Calculated properties

r2SCAN predicts that an ordered alloy with Sn on 1 of 8 Si sites in Si (Fd-3m) (neutral Si7Sn cell of symmetry P-43m, in shear on (111) along [11-2], other stresses relaxed) (remark: not checked against measurements; earlier instabilities weren't tested) has an ideal shear strength (ISS) taken as the first peak in true stress of 7.39 GPa, an engineering shear strain γ at the ideal shear strength of 31.5 % and a relative change in ideal shear strength τ_max vs. the pure host of -21.9 %.